{"compound": "CuAg₃Sb₄S₈", "space_group": "Pm, #6", "method": "hybrid DFT (HSE06)", "ΔH_mix relative to CuSbS₂ (Pnma) and AgSbS₂ (Pnma) [meV per atom]": 3.797}